Computed values

With PBEsol on HSE06 geometries, we obtain for a Si vacancy with added 4 H (charge 0; 3.4 Å into the Si from the interface; nearest its centre are H at 1.1 Å, H at 1.2 Å and H at 1.2 Å) in a stack of SiO2/Si(001) stack (structure 3) (remark: atoms' shifts narrowly missed their lab check; one small model of the interface) a mean initial-state Si 2p core-level shift (CLS) in binding energy due to the defect for 2 atoms at 4.0 Å from its centre (lower in value of 2 inequivalent sets there) of -0.09 eV, an initial-state contribution to the defect-induced Si 2p binding-energy shift ΔE_B of an individual atom 4.0 Å from the defect center (algebraically higher of 2 distinct shifts at that distance) of -0.04 eV, a mean initial-state Si 2p core-level shift (CLS) in binding energy due to the defect for 3 atoms at 4.1 Å from its centre of -0.06 eV, a defect-induced initial-state O 1s core-level shift for one atom 4.2 Å from the defect center of -0.01 eV, a defect-induced initial-state Si 2p binding-energy shift for one atom 4.3 Å from the defect center (lower-valued of 2 site types at that distance) of -0.15 eV and an initial-state contribution to the defect-induced Si 2p binding-energy shift ΔE_B of an individual atom 4.3 Å from the defect center (algebraically higher of 2 distinct shifts at that distance) of 0.02 eV.

Calculations on a Si dangling bond (backed by three Si) (charge -1; 0.3 Å into the Si from the interface; nearest its centre are Si at 0.0 Å, Si at 2.4 Å and Si at 2.4 Å) in a stack of HfO2-covered Si(001) with PBEsol on HSE06 geometries (remark: atoms' shifts narrowly missed their lab check; one small model of the interface) yield a defect-induced initial-state Si 2p core-level shift for one atom 0.0 Å from the defect center of -0.74 eV, a mean initial-state Si 2p core-level shift (CLS) in binding energy due to the defect for 2 atoms at 2.4 Å from its centre (lower in value of 2 inequivalent sets there) of -0.29 eV, an initial-state contribution to the defect-induced Si 2p binding-energy shift ΔE_B of an individual atom 2.4 Å from the defect center (algebraically higher of 2 distinct shifts at that distance) of -0.12 eV, a defect-induced initial-state Hf 4f core-level shift for one atom 3.1 Å from the defect center of -0.03 eV, a defect-induced initial-state O 1s core-level shift for one atom 3.2 Å from the defect center of -0.23 eV and a defect-induced initial-state Si 2p core-level shift for one atom 3.6 Å from the defect center of -0.24 eV.

With PBEsol on HSE06 geometries, we obtain for a Si dangling bond (backed by three C) (charge 0; spin moment 1 μB; 0.3 Å into the 4H-SiC from the interface; nearest its centre are Si at 0.0 Å, C at 1.9 Å and C at 1.9 Å) in a stack of SiO2 on a 4H-SiC(1-100) substrate (remark: atoms' shifts narrowly missed their lab check; one small model of the interface) a defect-induced initial-state Si 2p core-level shift for one atom 0.0 Å from the defect center of 0.19 eV, a mean initial-state C 1s core-level shift (CLS) in binding energy due to the defect for 3 atoms at 1.9 Å from its centre of 0.11 eV, a mean initial-state Si 2p core-level shift (CLS) in binding energy due to the defect for 4 atoms at 3.0 Å from its centre of 0.01 eV, a mean initial-state Si 2p core-level shift (CLS) in binding energy due to the defect for 5 atoms at 3.1 Å from its centre of 0.01 eV, a defect-induced initial-state O 1s core-level shift for one atom 3.3 Å from the defect center of 0.01 eV and a mean initial-state O 1s core-level shift (CLS) in binding energy due to the defect for 3 atoms at 3.4 Å from its centre of 0.01 eV.

With PBEsol on HSE06 geometries, we obtain for interstitial H (charge -1; 7.5 Å into the Si0.5Ge0.5 from the interface; nearest its centre are H at 0.0 Å, Si at 1.6 Å and Si at 2.3 Å) in a stack of coherent epitaxial Si0.5Ge0.5 film on Si(001) (remark: atoms' shifts narrowly missed their lab check; one small model of the interface) a defect-induced initial-state Si 2p core-level shift for one atom 1.6 Å from the defect center of -0.43 eV, a defect-induced initial-state Si 2p core-level shift for one atom 2.3 Å from the defect center of -0.26 eV, a defect-induced initial-state Si 2p core-level shift for one atom 2.5 Å from the defect center of -0.25 eV, a defect-induced initial-state Ge 2p core-level shift for one atom 2.6 Å from the defect center of -0.27 eV, a defect-induced initial-state Si 2p binding-energy shift for one atom 2.6 Å from the defect center (lower-valued of 2 site types at that distance) of -0.41 eV and an initial-state contribution to the defect-induced Si 2p binding-energy shift ΔE_B of an individual atom 2.6 Å from the defect center (algebraically higher of 2 distinct shifts at that distance) of -0.34 eV.